Formula & Space group & Theory & Result \\
\hline
cubic SnBaO3 & Pm-3m & r2SCAN meta-GGA & electronic permittivity behind the polarons 4.35; static permittivity behind the polarons 18.3; mean energy of the longitudinal polar phonons 58 meV \\
2H-WS2 & - & perturbation theory for the dielectric response (r2SCAN) & electronic permittivity behind the polarons 10.65 \\